Calculated properties

## disilicon dinitride oxide, primary O recoil, sinoite lattice with c < b < a, 2-fold Si-coordinated site, cell size 200 atoms, temperature 0 K, [-0.39 1 -0.21] knock-on, 48° off the vector to a bonded neighbour, N atom 2.6 Å ahead with a lateral offset of 0.6 Å, one simulation with 22.6 eV transferred to the struck atom
r2SCAN molecular dynamics results
PKA displacement at t = 27.6 fs: 3.04 Å
PKA displacement at t = 41.95 fs: 4.01 Å
PKA displacement at t = 63.44 fs: 4.61 Å
PKA displacement at t = 92.28 fs: 5.05 Å
PKA displacement at t = 138.72 fs: 5.32 Å
PKA displacement at t = 210.78 fs: 5.49 Å

## InGaAs2, recoiling Ga atom, CuAu-ordered zinc blende structure, bonded to 4 As, 144-atom cell at 0 K, kicked along [-0.61 -1 0.69], 12° from pointing at a bonded neighbour, on a line that passes 0.5 Å from the As atom 2.4 Å ahead, one trajectory after a recoil of 15.7 eV
r2SCAN molecular dynamics results
PKA displacement at t = 6.45 fs: 0.42 Å
PKA displacement at t = 8.22 fs: 0.53 Å
PKA displacement at t = 11.99 fs: 0.75 Å
PKA displacement at t = 19.53 fs: 1.05 Å
PKA displacement at t = 27.42 fs: 1.15 Å
PKA displacement at t = 38.16 fs: 1.21 Å